Computed values

Q: What does optB88-vdW give for the rhombohedral IrRh2In4(10-11) surface in R-3m (3.8 Å film)?
A: The density of states within about 0.2 eV of the Fermi energy is 0.664 states/eV per atom.

Task: estimate the PET-OMAD-S (machine-learned potential) result for Ba2CaB2Se5S in P1.
Answer: E_form -1.18 eV/atom